Simulation summary

Task: estimate the r²SCAN result for lithium pyrophosphate (P21/c).
Answer: conduction-band effective mass along b 0.57 mₑ, me* at 11° from the (100) plane normal 0.63 mₑ and electron effective mass along a direction 11° from [001] 0.64 mₑ

Task: estimate the r2SCAN+rVV10 result for AuCl6InRb (C2).
Answer: ΔHf -1.27 eV atom⁻¹

Q: What does r²SCAN give for RbZnBe3F9 (P-6c2)?
A: The hole effective mass along the c axis is 6.7 mₑ.

Q: What does r²SCAN give for potassium hexafluoroiodate (R-3)?
A: The E_above_hull is 29 meV/atom, the cohesive energy per atom is 2.94 eV atom⁻¹, the ρ_calc is 3.72 g/cm3 and the formation energy E_f calculated with spin–orbit coupling (SOC) is -2.004 eV atom⁻¹.

Q: What does HSE give for Cl6CuPd (C2/m)?
A: The largest sphere-integrated Cu moment magnitude is 0.66 μ_B.

Task: estimate the r²SCAN result for Au6ORb12 (R-3).
Answer: density of electronic states at εF 0.69 per eV per atom

Q: What does r2SCAN+U give for Li4MnO6Pb (C2)?
A: The Vzz(Pb) is 11.8 ×10²¹ V/m², the Pb quadrupolar asymmetry parameter ηQ is 0.04, the Vzz(Mn) is -0.52 ×10²¹ V/m², the Mn quadrupolar asymmetry parameter ηQ is 0.47, the absolute value of eQV_zz/h at the manganese nucleus is 4.12 MHz and the highest pure quadrupole resonance frequency of manganese is 1.19 MHz.

Q: What does r2SCAN+rVV10 give for ClO2SbZn (P21/m)?
A: The effective hole mass along a direction tilted 15° from the c axis is 0.73 mₑ, the hole effective mass along the b axis is 0.97 mₑ and the hole effective mass at 15° from the a* axis is 4.7 mₑ.

Q: What does r2SCAN+rVV10 give for C4H2N3S2 (P-1)?
A: The E_above_hull is 373 meV/atom, the cohesive energy per atom is 4.84 eV atom⁻¹ and the ρ_calc is 1.97 g/cm3.

Task: estimate the r²SCAN result for CrSn2Ti6 (P-62m).
Answer: ρλ figure of merit along the worst transport axis 60.3 ×10⁻¹⁶ Ω m²

Q: What does r²SCAN give for Mg3Ru2PdSn3 (P-62m)?
A: The absolute value of eQV_zz/h at the ruthenium nucleus is 71.5 MHz, the highest pure quadrupole resonance frequency of ruthenium is 21.4 MHz, the Vzz(Pd) is 8.64 ×10²¹ V/m², the Pd quadrupolar asymmetry parameter ηQ is 0.00, the absolute value of eQV_zz/h at the palladium nucleus is 138 MHz and the highest pure quadrupole resonance frequency of palladium is 41.3 MHz.

Task: estimate the r2SCAN+rVV10 result for C15H14ClN5O4 (C2/c).
Answer: effective mass of electrons at an angle of 9° to [10−1] 3.0 mₑ and effective mass of electrons at an angle of 10° to [101] 6.6 mₑ

Q: What does r2SCAN shifted to the HSE06 gap give for Ba2DyAg5S6 (C2/m)?
A: The refractive index for 589 nm light polarised parallel to the b-axis is 2.63, the 589 nm refractive index along an indicatrix axis inclined at 30° to a is 2.70 and the index of refraction at 589 nm for light polarized 35° from the c-axis is 2.74.

Q: What does r²SCAN give for MnNi3Al4 (Pmmm)?
A: The magnetic moment per atom is 0.00 μ_B/atom.

Task: estimate the r2SCAN+rVV10 result for ClCsHg2S2 (Pmmn).
Answer: E_above_hull 108 meV/atom, cohesive energy per atom 2.45 eV atom⁻¹, ρ_calc 5.69 g/cm3 and formation energy E_f calculated with spin–orbit coupling (SOC) -0.840 eV atom⁻¹

Task: estimate the r²SCAN result for BeLuPt2 (Cmcm).
Answer: absorption cross section per particle volume (C_abs/V) for a small sphere immersed in water, 400 to 700 nm 16 μm²/μm³ and absorption cross section per particle volume (C_abs/V) for a small sphere immersed in water, 700 to 1350 nm 5.0 μm²/μm³